Simulation summary

P21/c phase of Hf0.5Zr0.5O2, epitaxially strained to the (001) plane of the polar phase at -2% biaxial strain, in its own lowest-energy orientation, single Hf16Zr16O64 SQS | r²SCAN+rVV10 (remark: not checked against measurements) | total energy difference with respect to the Pca2_1 ferroelectric film: -31.1 meV per formula unit
SiO2(101) surface (α-cristobalite) bearing 4.9 OH/nm² as single silanols, reaction O-H* + SiH4 → O-SiH3* + H2 (first ligand exchange), surface cell area 1.63 nm² | transition-state theory on rev-vdW-DF2//r²SCAN+rVV10 (remark: r2SCAN+rVV10 missed its lab check on barriers) | base-10 logarithm of the per-site rate (s⁻¹, per free site) of barrier crossing from the gas at 1 Torr and 100 °C: -16.1 | base-10 logarithm of the per-site rate (s⁻¹, per free site) of barrier crossing from the gas at 1 Torr and 200 °C: -12.2 | base-10 logarithm of the per-site rate (s⁻¹, per free site) of barrier crossing from the gas at 1 Torr and 300 °C: -9.6 | base-10 logarithm of the per-site rate (s⁻¹, per free site) of barrier crossing from the gas at 1 Torr and 400 °C: -7.8 | log10[k(100 °C)/s⁻¹], starting from the adsorbed state: -9.2 | log10[k(200 °C)/s⁻¹], starting from the adsorbed state: -4.9
pristine TiN(100), surface Ti atom (bonded to 5 N, and to Cl of the adsorbate; 0.1 Å below the adsorbate-free surface's top heavy atom; one of 3 alike) beside reacted SiHCl3 (split into Cl2HSi (on Ti) and Cl (on Ti)), at a coverage of 0.86/nm² | r²SCAN ΔSCF on r²SCAN+rVV10 geometries (remark: its lab check passed, but had no case like this; its calibration, in a metal, may not carry over; other products may be lower) | E_B(Ti 2p3/2) (E_F = 0, calibrated to one experimental line): 454.97 eV
first intermediate in the aqueous cleavage of the Si-N bond of Si(OSiH3)(NH2)2-NHSiH3 (a cluster model of silicon oxynitride) by acid hydrolysis with H3O⁺, 3 further explicit waters, etchant at 1 mol/L, associative path; at this point: adduct | B3LYP-D4/C-PCM | internuclear distance of the scissile Si–N bond to the leaving group: 1.724 angstrom
bare Ru(0001), reaction HfI4 → HfI3* + I* at a full inhibitor layer of pyridine (bound by pyridine → pyridine*; 2.5 per nm²), 1.57 nm² cell, gas at 10 Pa | transition-state theory on r²SCAN+rVV10 (remark: not checked against measurements; from a constrained structure, not a true saddle; the inhibitors move aside, over an unknown barrier; the product can fall back, so it assumes a further step that takes 1 s; with estimated vibrations) | log₁₀ of the net reaction rate per surface site (s⁻¹) at 150 °C, side reactions ignored: 4.0 | log₁₀ of the net reaction rate per surface site (s⁻¹) at 250 °C, side reactions ignored: 2.0 | log₁₀ of the net reaction rate per surface site (s⁻¹) at 350 °C, side reactions ignored: -0.6
gas-phase dissociative electron attachment e⁻ + (CF3)2C=CH2 → CF3CCH2⁻ + CF3, parent molecule: hexafluoroisobutene | ωB97M-V//ωB97X-D3(BJ) (remark: not checked against measurements) | thermochemical reaction threshold ΔE(0 K): 2.65 eV
OH⁻-mediated Si–N bond scission in the SiCN model cluster Si(NH2)3-N(CH3)SiH3 in water, explicit solvation by 3 further H2O, 1 mol dm⁻³ etchant, by an associative mechanism | PBE0-D3(BJ)/SMD//B3LYP-D4 (remark: this method missed its lab check; ωB97M-V's Si-N barriers are far below those from measured etch rates) | Gibbs free energy barrier at 25 °C (largest rise from the reactants or any preceding minimum): 67.7 kJ mol⁻¹ | lg(k/s⁻¹) per bond from Eyring theory at 25 °C and c(etchant) = 1 mol/L: 0.9
freestanding HfO2 membrane with (110) faces and 6 cation layers, derived from the tetragonal P42/nmc polymorph, indexing cell 3.6 Å × 3.6 Å × 5.2 Å, HCl uptake of 2 per 26 Å² per side | r²SCAN+rVV10 (remark: not checked against measurements; it may have no barrier to the lower form; sensitive to the arrangement of H; only metastable; the k-mesh can miss a band edge) | electron affinity E_vac − E_C (bulk E_C, avg. of both faces): 3.74 eV